Simulation summary

Crystal, Symmetry, Theory, Cell volume per atom [Å3/atom]
Sr4PBiO, I4mm, hybrid DFT (HSE06), 29.4
Rb4CdAs2, R-3m, DFT (PBEsol), 41.7